Simulation summary

formula, space group, functional, result
SrLa5In6, Immm, r²SCAN, states at the Fermi level 0.59 per eV per atom
full-Heusler TlNa2Sb, -, r2SCAN+rVV10, shear modulus 22.8 GPa; Young's modulus 54.3 GPa; Poisson ratio 0.19; density 5.89 g/cm³; hydrostatic bulk modulus 29.3 GPa; universal anisotropy index 0.16
CaLaIrCu, Amm2, r²SCAN, states at the Fermi level per eV per atom of its element (Ca 3d) 0.35; states at the Fermi level per eV per atom of its element (La 5d) 0.63; states at the Fermi level per eV per atom of its element (La 4f) 0.080; states at the Fermi level per eV per atom of its element (Ir 5d) 0.27; states at the Fermi level per eV per atom of its element (Cu 3d) 0.053
MnBa3Sb2O9, "P-3m1, no. 164", r2SCAN+U, bulk modulus 137 GPa